Relaxed structures from a DFT study of interstitial H near the interface of pseudomorphic Al0.5Ga0.5N on GaN(0001)

They can include metastable forms and reference structures, such as a clean host or a free molecule. Learned potentials proposed many of the starting structures, and made any amorphous part.

A periodic cell (Al40Ga120HN160, charge -1), relaxed in r2SCAN:
321
Lattice="12.7344 0 0 0 11.0283 0 0 0 25.6158" pbc="T T T"
N 0.002 1.837 0.725
N 3.182 1.835 0.681
N 6.369 1.837 0.729
N 9.549 1.835 0.681
N 1.59 4.592 0.681
N 4.777 4.594 0.728
N 7.957 4.592 0.682
N 11.145 4.594 0.726
N 6.366 7.35 0.682
N 12.733 7.349 0.682
N 3.185 7.351 0.727
N 9.552 7.351 0.728
N 1.594 10.109 0.726
N 4.774 10.106 0.684
N 7.96 10.108 0.729
N 11.14 10.107 0.68
Ga 1.597 0.921 1.349
Ga 4.77 0.915 1.339
Ga 11.138 0.915 1.337
Ga 0.005 3.677 1.349
Ga 3.178 3.671 1.337
Ga 9.546 3.671 1.337
Ga 1.587 6.428 1.337
Ga 4.781 6.435 1.35
Ga 7.953 6.429 1.338
Ga 11.148 6.434 1.349
Ga 6.362 9.186 1.34
Ga 12.729 9.187 1.336
Ga 7.964 0.921 1.351
Ga 6.373 3.678 1.35
Ga 3.189 9.193 1.35
Ga 9.556 9.193 1.35
N 1.593 0.924 3.3
N 4.774 0.921 3.295
N 7.96 0.923 3.303
N 11.141 0.922 3.293
N 0.002 3.681 3.301
N 3.182 3.678 3.294
N 6.369 3.68 3.301
N 9.548 3.678 3.294
N 1.591 6.436 3.293
N 4.778 6.439 3.301
N 7.956 6.436 3.293
N 11.143 6.438 3.3
N 3.185 9.197 3.302
N 6.365 9.193 3.297
N 9.552 9.197 3.302
N 12.732 9.195 3.292
Ga -0.001 1.841 3.933
Ga 3.184 1.841 3.935
Ga 6.366 1.841 3.935
Ga 9.552 1.841 3.936
Ga 1.593 4.6 3.935
Ga 4.775 4.599 3.931
Ga 7.959 4.6 3.934
Ga 11.141 4.599 3.931
Ga 0.001 7.359 3.93
Ga 3.184 7.357 3.931
Ga 6.368 7.357 3.938
Ga 9.548 7.357 3.931
Ga 1.59 10.114 3.934
Ga 4.776 10.114 3.939
Ga 7.958 10.113 3.935
Ga 11.143 10.115 3.938
N -0.001 1.847 5.886
N 3.183 1.843 5.887
N 6.366 1.846 5.89
N 9.55 1.843 5.887
N 1.593 4.606 5.887
N 4.777 4.605 5.883
N 7.956 4.605 5.885
N 11.14 4.605 5.885
N 0 7.366 5.879
N 3.186 7.365 5.884
N 6.367 7.362 5.89
N 9.546 7.364 5.884
N 1.591 10.12 5.888
N 4.776 10.119 5.892
N 7.957 10.119 5.889
N 11.142 10.12 5.89
Ga 1.589 0.929 6.531
Ga 4.774 0.929 6.531
Ga 7.958 0.928 6.531
Ga 11.143 0.929 6.531
Ga 3.188 3.682 6.517
Ga 6.366 3.685 6.528
Ga 9.545 3.682 6.518
Ga 12.733 3.685 6.523
Ga 4.774 6.442 6.527
Ga 7.958 6.443 6.527
Ga 11.141 6.449 6.515
Ga 1.592 6.45 6.514
Ga 0 9.201 6.528
Ga 3.182 9.202 6.529
Ga 6.367 9.2 6.53
Ga 9.549 9.202 6.529
N 1.586 0.935 8.486
N 4.773 0.933 8.484
N 7.957 0.932 8.485
N 11.144 0.934 8.483
N 3.195 3.682 8.463
N 6.366 3.687 8.482
N 9.538 3.682 8.463
N 12.733 3.696 8.477
N 4.775 6.446 8.481
N 7.958 6.446 8.478
N 1.593 6.463 8.46
N 11.139 6.462 8.463
N -0.001 9.205 8.479
N 3.183 9.21 8.483
N 6.366 9.204 8.483
N 9.548 9.208 8.482
Ga 6.364 1.85 9.126
Ga 3.179 1.851 9.126
Ga 9.553 1.851 9.124
Ga 12.731 1.857 9.134
Ga 1.612 4.624 9.075
Ga 4.774 4.607 9.12
Ga 7.958 4.608 9.117
Ga 11.12 4.622 9.079
Ga 0.001 7.367 9.118
Ga 3.183 7.37 9.119
Ga 6.367 7.366 9.12
Ga 9.547 7.369 9.119
Ga 1.587 10.124 9.129
Ga 4.776 10.125 9.124
Ga 7.956 10.123 9.126
Ga 11.145 10.124 9.124
N 1.639 4.644 11.001
N 11.093 4.64 11.011
N 6.362 1.849 11.081
N 3.175 1.852 11.08
N 9.556 1.85 11.077
N 12.727 1.89 11.102
N 4.776 4.608 11.076
N 7.955 4.609 11.07
N 0.002 7.366 11.072
N 3.189 7.377 11.07
N 6.369 7.37 11.073
N 9.538 7.374 11.07
N 1.583 10.127 11.081
N 4.779 10.131 11.075
N 7.953 10.127 11.081
N 11.147 10.125 11.072
Ga 0 3.788 11.581
Ga 1.576 0.939 11.747
Ga 4.766 0.936 11.73
Ga 7.961 0.937 11.718
Ga 3.176 3.692 11.707
Ga 6.367 3.689 11.708
Ga 9.551 3.689 11.707
Ga 4.776 6.449 11.707
Ga 7.956 6.445 11.717
Ga 1.599 6.457 11.723
Ga 11.134 6.458 11.712
Ga 3.186 9.213 11.713
Ga 6.364 9.205 11.725
Ga 9.549 9.21 11.713
Ga 12.73 9.202 11.727
Ga 11.145 0.931 11.754
N 0.044 4.337 13.4
N 1.657 0.849 13.683
N 11.034 0.781 13.692
N 4.742 0.924 13.697
N 7.983 0.958 13.671
N 3.138 3.673 13.679
N 6.398 3.698 13.661
N 9.529 3.665 13.678
N 7.914 6.408 13.685
N 1.635 6.538 13.691
N 4.825 6.45 13.661
N 11.118 6.55 13.663
N 3.258 9.22 13.661
N 6.337 9.182 13.693
N 9.537 9.199 13.664
N 12.7 9.17 13.694
H 0.041 3.318 13.788
Al 1.649 4.731 14.247
Al 3.15 1.836 14.278
Ga 6.365 1.848 14.283
Al 9.575 1.829 14.276
Ga 4.779 4.596 14.275
Al 7.958 4.591 14.263
Ga 11.103 4.695 14.261
Al 0.002 7.361 14.26
Ga 3.24 7.397 14.291
Al 6.37 7.356 14.268
Ga 9.508 7.375 14.29
Al 11.109 10.049 14.279
Ga 1.615 10.063 14.292
Al 4.784 10.132 14.274
Ga 7.955 10.131 14.284
Ga 12.699 1.679 14.399
N 1.554 4.564 16.14
N 3.141 1.801 16.181
N 6.395 1.848 16.247
N 9.519 1.8 16.178
N 4.803 4.599 16.24
N 7.926 4.561 16.163
N 11.175 4.598 16.223
N 6.335 7.323 16.169
N 12.701 7.315 16.165
N 11.096 10.044 16.181
N 4.745 10.084 16.174
N 3.228 7.356 16.257
N 9.568 7.351 16.255
N 1.633 10.082 16.26
N 7.986 10.118 16.25
N 0.025 1.731 16.403
Ga 4.766 0.909 16.812
Al 7.96 0.913 16.809
Al 0.002 3.613 16.759
Ga 3.166 3.657 16.8
Al 6.371 3.667 16.804
Ga 9.55 3.654 16.801
Ga 1.583 6.416 16.805
Al 4.785 6.42 16.809
Ga 7.947 6.41 16.812
Al 11.147 6.419 16.802
Al 3.199 9.171 16.82
Ga 6.359 9.177 16.811
Al 9.543 9.169 16.819
Ga 12.726 9.165 16.817
Al 1.613 0.865 16.855
Ga 11.109 0.858 16.856
N 1.654 0.904 18.746
N 7.99 0.926 18.707
N 0.036 3.679 18.68
N 6.403 3.684 18.702
N 4.815 6.436 18.705
N 11.177 6.437 18.7
N 3.227 9.191 18.715
N 9.58 9.191 18.714
N 4.749 0.888 18.778
N 11.088 0.869 18.815
N 3.151 3.642 18.768
N 9.52 3.642 18.769
N 1.561 6.399 18.77
N 7.924 6.398 18.775
N 6.336 9.157 18.776
N 12.701 9.153 18.784
Ga 0.009 1.819 19.312
Al 3.189 1.822 19.35
Ga 6.376 1.831 19.34
Al 9.54 1.822 19.349
Al 1.582 4.574 19.327
Ga 4.782 4.584 19.336
Al 7.957 4.577 19.337
Ga 11.157 4.579 19.327
Ga 3.194 7.337 19.338
Al 6.364 7.336 19.34
Ga 9.557 7.336 19.339
Al 12.73 7.331 19.338
Al 4.774 10.094 19.343
Ga 7.965 10.101 19.343
Ga 1.604 10.085 19.356
Al 11.133 10.081 19.355
N 3.154 1.81 21.241
N 9.51 1.809 21.241
N 1.556 4.561 21.225
N 7.923 4.563 21.231
N 6.332 7.321 21.234
N 12.699 7.316 21.233
N 4.741 10.078 21.237
N 11.107 10.069 21.246
N 0.032 1.843 21.293
N 6.399 1.846 21.305
N 4.808 4.602 21.302
N 11.175 4.6 21.296
N 3.216 7.356 21.303
N 9.582 7.356 21.304
N 1.624 10.109 21.316
N 7.99 10.117 21.307
Al 1.596 0.911 21.863
Ga 4.769 0.904 21.872
Al 7.962 0.912 21.874
Ga 11.136 0.903 21.86
Al 0.004 3.663 21.862
Ga 3.175 3.663 21.867
Al 6.372 3.668 21.869
Ga 9.543 3.662 21.867
Ga 1.583 6.413 21.865
Al 4.781 6.424 21.869
Ga 7.95 6.416 21.867
Al 11.147 6.421 21.867
Al 3.19 9.179 21.873
Ga 6.359 9.175 21.87
Al 9.553 9.179 21.873
Ga 12.726 9.168 21.874
N 1.628 0.933 23.761
N 4.742 0.892 23.831
N 7.994 0.933 23.768
N 11.108 0.892 23.824
N 0.037 3.69 23.759
N 3.149 3.651 23.828
N 6.404 3.69 23.764
N 9.517 3.651 23.827
N 1.558 6.405 23.826
N 4.812 6.447 23.764
N 7.924 6.406 23.827
N 11.179 6.446 23.763
N 3.222 9.203 23.767
N 6.333 9.163 23.829
N 9.585 9.203 23.767
N 12.7 9.161 23.832
Ga 0.005 1.834 24.389
Al 3.18 1.83 24.399
Ga 6.373 1.835 24.394
Al 9.549 1.83 24.399
Al 1.588 4.586 24.399
Ga 4.781 4.591 24.393
Al 7.957 4.587 24.401
Ga 11.149 4.59 24.391
Ga 3.189 7.347 24.392
Al 6.365 7.344 24.401
Ga 9.556 7.347 24.393
Al 12.732 7.343 24.401
Ga 1.598 10.106 24.39
Al 4.774 10.101 24.403
Ga 7.964 10.105 24.395
Al 11.139 10.102 24.399

A periodic cell (Al40Ga120HN160, net moment 1 μB), relaxed in r2SCAN:
321
Lattice="12.7344 0 0 0 11.0283 0 0 0 25.6158" pbc="T T T"
N 3.179 1.838 0.679
N 6.366 1.84 0.725
N 9.546 1.838 0.679
N 12.733 1.84 0.725
N 1.587 4.595 0.679
N 4.774 4.597 0.725
N 7.954 4.595 0.679
N 11.141 4.597 0.725
N 3.182 7.354 0.725
N 6.362 7.352 0.679
N 9.549 7.354 0.725
N 12.729 7.352 0.68
N 1.59 10.111 0.725
N 4.77 10.11 0.68
N 7.958 10.111 0.725
N 11.138 10.109 0.68
Ga 1.594 0.923 1.347
Ga 4.767 0.917 1.335
Ga 7.961 0.923 1.347
Ga 11.134 0.917 1.335
Ga 0.002 3.68 1.347
Ga 3.175 3.674 1.335
Ga 6.369 3.68 1.347
Ga 9.542 3.674 1.335
Ga 1.583 6.431 1.335
Ga 4.777 6.437 1.347
Ga 7.95 6.431 1.335
Ga 11.145 6.438 1.348
Ga 3.185 9.195 1.347
Ga 6.359 9.188 1.335
Ga 9.553 9.194 1.348
Ga 12.726 9.188 1.335
N 1.59 0.921 3.301
N 4.77 0.919 3.294
N 7.957 0.921 3.301
N 11.137 0.919 3.294
N 3.178 3.676 3.294
N 6.366 3.678 3.301
N 9.546 3.676 3.294
N 12.733 3.678 3.301
N 1.586 6.433 3.294
N 4.774 6.435 3.301
N 7.954 6.433 3.294
N 11.141 6.436 3.301
N 3.182 9.193 3.301
N 6.362 9.19 3.294
N 9.549 9.193 3.302
N 12.729 9.19 3.294
Ga 3.181 1.84 3.933
Ga 6.363 1.839 3.929
Ga 9.549 1.84 3.933
Ga 12.73 1.839 3.929
Ga 1.589 4.597 3.933
Ga 4.771 4.596 3.929
Ga 7.957 4.597 3.933
Ga 11.138 4.596 3.929
Ga 3.179 7.353 3.929
Ga 6.365 7.354 3.932
Ga 9.547 7.353 3.93
Ga 12.732 7.354 3.933
Ga 1.587 10.11 3.929
Ga 4.773 10.111 3.933
Ga 7.955 10.11 3.929
Ga 11.14 10.111 3.934
N 3.18 1.839 5.889
N 6.364 1.839 5.887
N 9.548 1.839 5.889
N 12.73 1.839 5.887
N 1.588 4.597 5.889
N 4.772 4.596 5.886
N 7.956 4.596 5.889
N 11.139 4.596 5.887
N 3.18 7.353 5.886
N 6.364 7.353 5.888
N 9.547 7.353 5.887
N 12.731 7.354 5.889
N 1.588 10.11 5.887
N 4.772 10.11 5.889
N 7.956 10.11 5.887
N 11.139 10.111 5.89
Ga 1.587 0.919 6.521
Ga 4.772 0.92 6.521
Ga 7.956 0.919 6.521
Ga 11.139 0.92 6.523
Ga 3.18 3.678 6.521
Ga 6.363 3.677 6.52
Ga 9.548 3.677 6.521
Ga 12.73 3.677 6.521
Ga 1.588 6.435 6.521
Ga 4.771 6.435 6.521
Ga 7.956 6.435 6.521
Ga 11.139 6.434 6.522
Ga 3.179 9.191 6.521
Ga 6.365 9.191 6.521
Ga 9.547 9.191 6.523
Ga 12.731 9.192 6.523
N 1.587 0.919 8.479
N 4.772 0.919 8.476
N 7.956 0.919 8.479
N 11.139 0.92 8.479
N 3.179 3.678 8.476
N 6.364 3.677 8.478
N 9.548 3.676 8.477
N 12.729 3.676 8.479
N 1.587 6.436 8.476
N 4.771 6.435 8.479
N 7.956 6.435 8.477
N 11.138 6.434 8.481
N 3.178 9.19 8.479
N 6.365 9.19 8.477
N 9.547 9.191 8.481
N 12.731 9.192 8.479
Ga 3.18 1.839 9.107
Ga 6.363 1.838 9.11
Ga 9.548 1.84 9.112
Ga 12.73 1.838 9.115
Ga 1.587 4.598 9.107
Ga 4.771 4.596 9.11
Ga 7.958 4.598 9.108
Ga 11.138 4.596 9.114
Ga 3.178 7.352 9.114
Ga 6.365 7.353 9.112
Ga 9.546 7.353 9.115
Ga 12.731 7.354 9.112
Ga 1.587 10.11 9.115
Ga 4.773 10.108 9.107
Ga 7.954 10.109 9.115
Ga 11.14 10.111 9.113
N 3.182 1.84 11.061
N 6.362 1.837 11.067
N 9.549 1.84 11.069
N 12.729 1.838 11.075
N 1.585 4.6 11.06
N 4.769 4.595 11.067
N 7.962 4.599 11.061
N 11.136 4.596 11.073
N 3.177 7.35 11.073
N 6.366 7.352 11.068
N 9.545 7.353 11.073
N 12.732 7.356 11.068
N 1.586 10.11 11.075
N 4.774 10.104 11.06
N 7.952 10.109 11.074
N 11.141 10.112 11.069
Ga 1.592 0.922 11.704
Ga 4.77 0.913 11.696
Ga 7.956 0.921 11.701
Ga 11.137 0.92 11.712
Ga 3.173 3.678 11.696
Ga 6.368 3.679 11.688
Ga 9.545 3.676 11.711
Ga 12.731 3.678 11.7
Ga 1.584 6.433 11.71
Ga 4.773 6.433 11.701
Ga 7.954 6.433 11.711
Ga 11.14 6.436 11.701
Ga 3.181 9.19 11.7
Ga 6.362 9.188 11.711
Ga 9.549 9.193 11.701
Ga 12.729 9.192 11.712
N 6.415 3.707 13.633
N 1.627 0.943 13.659
N 4.741 0.871 13.652
N 7.986 0.939 13.656
N 11.109 0.903 13.679
N 0.023 3.696 13.654
N 3.123 3.674 13.652
N 9.519 3.659 13.678
N 1.552 6.42 13.678
N 4.803 6.449 13.656
N 7.928 6.418 13.678
N 11.17 6.454 13.655
N 3.21 9.203 13.655
N 6.335 9.167 13.678
N 9.579 9.212 13.655
N 12.7 9.177 13.679
Ga 0.001 1.841 14.272
Al 3.197 1.848 14.261
Ga 6.358 1.842 14.268
Al 9.548 1.84 14.26
Al 1.579 4.602 14.257
Ga 4.772 4.588 14.268
Al 7.963 4.599 14.258
Ga 11.139 4.598 14.273
Ga 3.18 7.35 14.273
Al 6.365 7.349 14.261
Ga 9.549 7.357 14.272
Al 12.729 7.357 14.26
Ga 1.592 10.114 14.272
Al 4.772 10.098 14.257
Ga 7.956 10.111 14.272
Al 11.14 10.112 14.261
H 4.74 2.738 15.065
N 3.132 1.811 16.178
N 9.517 1.819 16.157
N 0.023 1.856 16.233
N 1.553 4.578 16.155
N 7.922 4.577 16.156
N 11.168 4.613 16.232
N 6.332 7.337 16.157
N 12.697 7.333 16.157
N 3.207 7.373 16.233
N 9.577 7.369 16.232
N 1.615 10.125 16.233
N 4.739 10.09 16.156
N 7.988 10.125 16.232
N 11.106 10.091 16.157
N 6.408 1.847 16.25
N 4.801 4.631 16.25
Al 1.578 0.915 16.805
Ga 4.765 0.908 16.813
Al 7.972 0.916 16.803
Ga 11.131 0.915 16.802
Al -0.001 3.679 16.798
Ga 3.166 3.678 16.813
Al 6.372 3.682 16.805
Ga 9.539 3.672 16.802
Ga 1.579 6.431 16.802
Ga 7.947 6.43 16.802
Al 11.143 6.436 16.797
Al 4.776 6.45 16.803
Al 3.182 9.195 16.798
Ga 6.358 9.188 16.802
Al 9.553 9.191 16.798
Ga 12.721 9.184 16.802
N 1.619 0.938 18.697
N 7.994 0.938 18.697
N 0.031 3.697 18.692
N 6.399 3.698 18.697
N 4.806 6.459 18.697
N 11.174 6.454 18.692
N 3.214 9.213 18.693
N 9.583 9.211 18.692
N 4.74 0.9 18.768
N 11.107 0.901 18.763
N 3.146 3.66 18.768
N 9.515 3.658 18.762
N 1.556 6.416 18.762
N 7.923 6.416 18.762
N 6.332 9.174 18.763
N 12.698 9.172 18.762
Ga 0.002 1.844 19.335
Al 3.174 1.836 19.333
Ga 6.374 1.843 19.334
Al 9.544 1.837 19.334
Al 1.582 4.595 19.334
Ga 4.78 4.603 19.334
Al 7.952 4.594 19.334
Ga 11.146 4.601 19.333
Ga 3.186 7.359 19.335
Al 6.36 7.352 19.334
Ga 9.555 7.357 19.333
Al 12.726 7.35 19.332
Ga 1.595 10.113 19.335
Al 4.767 10.106 19.335
Ga 7.964 10.113 19.335
Al 11.134 10.107 19.332
N 3.144 1.818 21.225
N 9.512 1.819 21.225
N 1.552 4.576 21.226
N 7.921 4.576 21.225
N 6.329 7.333 21.225
N 12.695 7.332 21.224
N 4.736 10.089 21.226
N 11.104 10.09 21.224
N 0.027 1.858 21.296
N 6.396 1.857 21.295
N 4.803 4.615 21.295
N 11.17 4.614 21.294
N 3.211 7.372 21.295
N 9.579 7.371 21.294
N 1.619 10.128 21.296
N 7.987 10.128 21.296
Al 1.592 0.923 21.865
Ga 4.763 0.915 21.863
Al 7.96 0.923 21.865
Ga 11.13 0.915 21.864
Al 0 3.68 21.866
Ga 3.171 3.672 21.863
Al 6.368 3.68 21.865
Ga 9.539 3.672 21.864
Ga 1.579 6.429 21.864
Al 4.776 6.437 21.865
Ga 7.947 6.429 21.864
Al 11.143 6.437 21.865
Al 3.184 9.194 21.866
Ga 6.355 9.186 21.865
Al 9.552 9.194 21.865
Ga 12.722 9.186 21.864
N 1.624 0.941 23.759
N 4.738 0.9 23.822
N 7.992 0.941 23.759
N 11.105 0.9 23.823
N 0.032 3.698 23.76
N 3.146 3.658 23.822
N 6.4 3.698 23.759
N 9.513 3.658 23.822
N 1.554 6.415 23.823
N 7.921 6.415 23.822
N 4.808 6.456 23.759
N 11.175 6.455 23.759
N 3.216 9.212 23.76
N 6.33 9.172 23.823
N 9.584 9.212 23.759
N 12.697 9.171 23.822
Ga 0.002 1.842 24.39
Al 3.178 1.838 24.397
Ga 6.369 1.842 24.389
Al 9.545 1.838 24.398
Al 1.586 4.595 24.398
Ga 4.777 4.599 24.389
Al 7.953 4.595 24.398
Ga 11.144 4.599 24.39
Ga 3.185 7.356 24.39
Al 6.361 7.352 24.398
Ga 9.553 7.356 24.39
Al 12.728 7.352 24.398
Ga 1.593 10.113 24.39
Al 4.769 10.109 24.398
Ga 7.961 10.113 24.39
Al 11.136 10.109 24.398

A periodic cell (Al40Ga120HN160, charge +1), relaxed in r2SCAN:
321
Lattice="12.7344 0 0 0 11.0283 0 0 0 25.6158" pbc="T T T"
N 0.002 1.842 0.726
N 3.182 1.84 0.682
N 6.369 1.842 0.727
N 9.549 1.84 0.679
N 1.589 4.597 0.681
N 4.777 4.599 0.728
N 7.957 4.597 0.681
N 11.144 4.599 0.725
N 3.185 7.356 0.728
N 6.365 7.354 0.681
N 9.552 7.356 0.725
N 12.732 7.355 0.68
N 1.593 10.114 0.727
N 4.774 10.111 0.681
N 7.961 10.113 0.726
N 11.141 10.111 0.679
Ga 4.77 0.918 1.339
Ga 11.137 0.918 1.338
Ga 3.177 3.676 1.339
Ga 9.545 3.676 1.337
Ga 1.585 6.433 1.338
Ga 7.954 6.433 1.338
Ga 11.147 6.439 1.349
Ga 6.362 9.19 1.338
Ga 9.556 9.196 1.349
Ga 12.728 9.19 1.338
Ga 1.597 0.925 1.351
Ga 7.965 0.925 1.35
Ga 0.004 3.682 1.35
Ga 6.373 3.682 1.351
Ga 4.78 6.439 1.351
Ga 3.188 9.197 1.351
N 1.592 0.922 3.304
N 4.772 0.92 3.296
N 7.959 0.922 3.303
N 11.139 0.92 3.295
N 0 3.679 3.303
N 3.18 3.677 3.296
N 6.367 3.679 3.303
N 9.547 3.677 3.295
N 1.588 6.434 3.295
N 4.776 6.436 3.304
N 7.955 6.434 3.295
N 11.142 6.436 3.302
N 3.184 9.194 3.303
N 6.364 9.191 3.295
N 9.551 9.193 3.302
N 12.731 9.191 3.295
Ga 3.183 1.841 3.934
Ga 6.365 1.839 3.93
Ga 9.55 1.841 3.932
Ga 12.731 1.84 3.929
Ga 1.591 4.598 3.933
Ga 4.773 4.596 3.93
Ga 7.958 4.598 3.933
Ga 11.139 4.597 3.928
Ga 3.181 7.354 3.929
Ga 6.367 7.355 3.933
Ga 9.548 7.354 3.929
Ga 12.733 7.355 3.932
Ga 1.589 10.111 3.929
Ga 4.775 10.112 3.933
Ga 7.957 10.111 3.929
Ga 11.141 10.112 3.932
N 3.181 1.839 5.891
N 6.364 1.839 5.889
N 9.548 1.84 5.889
N 12.731 1.839 5.888
N 1.589 4.597 5.89
N 4.772 4.596 5.889
N 7.956 4.597 5.889
N 11.138 4.596 5.887
N 3.18 7.353 5.887
N 6.365 7.353 5.89
N 9.547 7.353 5.887
N 12.731 7.354 5.889
N 1.588 10.11 5.888
N 4.773 10.111 5.891
N 7.956 10.11 5.887
N 11.139 10.111 5.889
Ga 1.588 0.92 6.518
Ga 4.773 0.92 6.519
Ga 7.956 0.92 6.518
Ga 11.139 0.92 6.517
Ga 3.18 3.678 6.519
Ga 6.364 3.677 6.518
Ga 9.547 3.678 6.518
Ga 12.729 3.678 6.516
Ga 1.588 6.435 6.517
Ga 4.772 6.435 6.517
Ga 7.956 6.434 6.519
Ga 11.138 6.434 6.518
Ga 3.18 9.191 6.516
Ga 6.365 9.191 6.518
Ga 9.547 9.191 6.518
Ga 12.73 9.191 6.517
N 1.586 0.919 8.481
N 4.771 0.919 8.48
N 7.954 0.919 8.479
N 11.136 0.919 8.476
N 3.179 3.677 8.48
N 6.363 3.676 8.479
N 9.546 3.677 8.477
N 12.728 3.678 8.477
N 1.587 6.435 8.476
N 4.771 6.434 8.479
N 7.955 6.433 8.478
N 11.137 6.434 8.479
N 3.179 9.189 8.477
N 6.364 9.19 8.477
N 9.546 9.19 8.479
N 12.728 9.19 8.475
Ga 3.179 1.839 9.102
Ga 6.364 1.839 9.104
Ga 9.546 1.84 9.104
Ga 12.725 1.84 9.101
Ga 1.585 4.598 9.1
Ga 4.772 4.596 9.104
Ga 7.956 4.596 9.105
Ga 11.135 4.596 9.106
Ga 3.178 7.351 9.105
Ga 6.365 7.352 9.104
Ga 9.545 7.352 9.107
Ga 12.729 7.353 9.103
Ga 1.585 10.105 9.101
Ga 4.773 10.107 9.1
Ga 7.954 10.109 9.107
Ga 11.138 10.11 9.104
N 3.178 1.838 11.072
N 6.362 1.837 11.07
N 9.546 1.84 11.065
N 12.72 1.84 11.065
N 1.584 4.6 11.061
N 4.769 4.595 11.069
N 7.954 4.595 11.066
N 11.132 4.595 11.07
N 3.176 7.35 11.069
N 6.365 7.352 11.065
N 9.543 7.351 11.07
N 12.729 7.354 11.063
N 1.583 10.102 11.065
N 4.774 10.105 11.062
N 7.953 10.108 11.071
N 11.139 10.111 11.064
Ga 1.573 0.912 11.665
Ga 4.776 0.91 11.682
Ga 7.958 0.918 11.69
Ga 11.131 0.918 11.699
Ga 3.173 3.685 11.681
Ga 6.364 3.677 11.691
Ga 9.542 3.675 11.702
Ga 12.726 3.679 11.687
Ga 1.582 6.436 11.698
Ga 4.772 6.436 11.689
Ga 7.953 6.431 11.702
Ga 11.137 6.434 11.691
Ga 3.18 9.188 11.686
Ga 6.364 9.186 11.699
Ga 9.547 9.19 11.692
Ga 12.724 9.188 11.698
N 1.594 0.925 13.632
N 0.023 3.697 13.647
N 11.168 6.453 13.65
N 3.211 9.207 13.648
N 4.736 0.894 13.664
N 7.985 0.936 13.652
N 11.104 0.903 13.673
N 3.139 3.658 13.663
N 6.387 3.69 13.656
N 9.512 3.659 13.674
N 1.554 6.419 13.671
N 4.8 6.45 13.651
N 7.924 6.412 13.674
N 6.334 9.169 13.672
N 9.579 9.209 13.65
N 12.698 9.174 13.672
Al 3.149 1.821 14.113
Al 9.547 1.841 14.25
Al 1.578 4.602 14.238
Al 6.367 7.348 14.247
Al 12.726 7.356 14.247
Al 4.775 10.099 14.239
Al 11.138 10.112 14.249
Ga 6.367 1.832 14.251
Ga 12.72 1.845 14.252
Ga 4.767 4.599 14.25
Al 7.953 4.594 14.253
Ga 11.133 4.6 14.261
Ga 3.178 7.351 14.26
Ga 9.547 7.353 14.263
Ga 1.587 10.1 14.252
Ga 7.959 10.106 14.262
H 4.102 2.371 15.91
N 9.525 1.824 16.149
N 3.225 1.864 16.09
N 1.526 4.608 16.143
N 6.337 7.319 16.146
N 12.693 7.354 16.147
N 4.754 10.051 16.144
N 11.114 10.101 16.148
N 6.38 1.844 16.229
N 0.057 1.868 16.218
N 4.783 4.6 16.229
N 7.915 4.569 16.152
N 11.164 4.619 16.224
N 3.209 7.367 16.225
N 9.576 7.372 16.225
N 7.989 10.127 16.226
N 1.643 10.151 16.218
Al 1.586 0.92 16.796
Al 7.981 0.921 16.792
Ga 11.141 0.92 16.795
Al 6.371 3.679 16.806
Ga 9.539 3.676 16.799
Al 12.72 3.691 16.795
Al 4.782 6.445 16.793
Ga 7.957 6.422 16.799
Al 11.142 6.445 16.792
Ga 1.562 6.466 16.801
Al 3.188 9.182 16.796
Ga 6.386 9.153 16.8
Al 9.56 9.195 16.792
Ga 12.726 9.203 16.795
Ga 4.887 0.774 16.879
Ga 3.108 3.845 16.879
N 7.997 0.943 18.683
N 1.649 0.956 18.667
N 0.035 3.705 18.685
N 6.399 3.697 18.692
N 4.811 6.454 18.684
N 11.18 6.461 18.684
N 3.224 9.212 18.686
N 9.591 9.216 18.684
N 4.751 0.891 18.78
N 11.121 0.909 18.751
N 3.143 3.672 18.78
N 9.519 3.661 18.755
N 1.558 6.421 18.757
N 7.928 6.416 18.756
N 6.338 9.171 18.757
N 12.711 9.184 18.751
Al 3.185 1.841 19.342
Al 9.553 1.841 19.33
Ga 0.012 1.853 19.331
Al 7.959 4.597 19.334
Ga 11.146 4.608 19.334
Al 6.367 7.348 19.335
Ga 3.191 7.357 19.338
Ga 9.56 7.362 19.332
Al 12.727 7.36 19.332
Ga 1.607 10.119 19.332
Ga 7.973 10.115 19.334
Al 11.142 10.114 19.329
Ga 6.394 1.85 19.352
Al 1.567 4.608 19.356
Ga 4.796 4.612 19.352
Al 4.775 10.086 19.356
N 3.153 1.823 21.221
N 9.518 1.82 21.218
N 1.554 4.581 21.233
N 7.924 4.577 21.221
N 6.332 7.333 21.221
N 12.7 7.339 21.219
N 4.743 10.088 21.233
N 11.11 10.094 21.217
N 0.038 1.861 21.285
N 6.402 1.859 21.297
N 4.808 4.617 21.298
N 11.175 4.618 21.289
N 3.216 7.374 21.292
N 9.583 7.374 21.289
N 1.627 10.136 21.285
N 7.992 10.131 21.29
Al 1.599 0.927 21.87
Ga 4.77 0.916 21.874
Al 7.97 0.923 21.87
Ga 11.137 0.917 21.864
Al 0.002 3.682 21.871
Ga 3.174 3.676 21.875
Al 6.375 3.683 21.875
Ga 9.543 3.674 21.867
Ga 1.581 6.437 21.873
Al 4.781 6.442 21.873
Ga 7.953 6.431 21.867
Al 11.148 6.441 21.866
Al 3.188 9.196 21.873
Ga 6.365 9.185 21.873
Al 9.559 9.197 21.865
Ga 12.726 9.192 21.865
N 1.629 0.944 23.758
N 4.742 0.903 23.824
N 7.997 0.943 23.759
N 11.11 0.903 23.818
N 0.035 3.699 23.759
N 3.15 3.66 23.824
N 6.404 3.7 23.762
N 9.517 3.659 23.82
N 1.558 6.418 23.824
N 7.925 6.417 23.821
N 4.811 6.458 23.761
N 11.18 6.458 23.757
N 3.219 9.214 23.761
N 6.335 9.173 23.824
N 9.588 9.215 23.756
N 12.702 9.175 23.819
Ga 0.006 1.844 24.395
Al 3.181 1.84 24.404
Ga 6.375 1.844 24.396
Al 9.55 1.84 24.401
Al 1.588 4.597 24.402
Ga 4.782 4.602 24.397
Al 7.957 4.597 24.402
Ga 11.147 4.602 24.393
Ga 3.189 7.359 24.397
Al 6.366 7.353 24.403
Ga 9.557 7.359 24.392
Al 12.731 7.355 24.401
Ga 1.597 10.116 24.395
Al 4.773 10.11 24.403
Ga 7.967 10.115 24.395
Al 11.14 10.111 24.399
